Simulation summary

| Formula | Symmetry | System | Theory | Result | experimental value |
|---|---|---|---|---|---|
| SrCuSeF | P4/nmm | - | AFQMC on cohesion (with the RPA's size correction) | cohesive energy by AFQMC 4.422 eV per atom; share of the cohesive energy that comes from correlation 33 % | - |
| HfSiO4 | I41/amd | - | r2SCAN | calculated band gap 6.0 eV | HfSiO4 (amorphous): band gap = 6.0 eV |
| CdIn<sub>2</sub>GeAs<sub>4</sub> | I-42m | - | r2SCAN | volume 27 Å³ per atom | - |
| Rh<sub>6</sub>Pb<sub>2</sub>B | Fm-3m | - | r2SCAN | volume 15 Å³ per atom | - |
| zinc-blende MgSe | F-43m | - | HSE06 | calculated least direct gap 3.67 eV; calculated band gap with spin-orbit coupling 3.53 eV | band gap = 4.05 eV (zinc blende, 300 K), band gap = 4.0 eV (zincblende) |
| YRh<sub>3</sub>B<sub>2</sub> | P6/mmm | no spin | r2SCAN | shear modulus 113 GPa; Young's modulus 291 GPa | - |
| Hf<sub>5</sub>AuSn<sub>3</sub> | P6<sub>3</sub>/mcm | no spin | r2SCAN | formation energy -0.5 eV per atom | - |
| CuC<sub>4</sub>H<sub>4</sub>O<sub>4</sub>·H<sub>2</sub>O | P-1 | - | r2SCAN+rVV10 | bulk modulus 18 GPa | - |
| MoO(PO<sub>4</sub>) | Cc | - | r2SCAN+U | shear modulus 45 GPa; Young's modulus 111 GPa | - |
| NaAcS<sub>2</sub> | I4<sub>1</sub>/amd | - | r2SCAN+rVV10 | shear modulus 25 GPa; Young's modulus 64 GPa | - |
| Ba2Sc2O5 | Ima2 | - | HSE06 | calculated least direct gap 4.19 eV | - |
| B<sub>4</sub>C | Cm | - | r2SCAN+rVV10 | bulk modulus 248 GPa | B4C (R-3m): bulk modulus = 234.9 GPa (ceramic, 298 K, ultrasonic) |
| Hf<sub>3</sub>VMn<sub>8</sub> | P3m1 | - | r2SCAN | magnetic moment 0.0 μB per atom | - |
| ZrPdSn | F-43m | start: r²SCAN | GW (G0W0 from r2SCAN) | calculated band gap 0.7 eV | - |
| CuAlGeTe<sub>4</sub> | I-4 | - | r2SCAN+rVV10 | density 5.49 g/cm³; energy above competing phases -3 meV/atom; cohesive energy 3.39 eV/atom | - |
| Y<sub>4</sub>ZrN<sub>5</sub> | I4/m | - | r2SCAN | shear modulus 139 GPa; Young's modulus 334 GPa | - |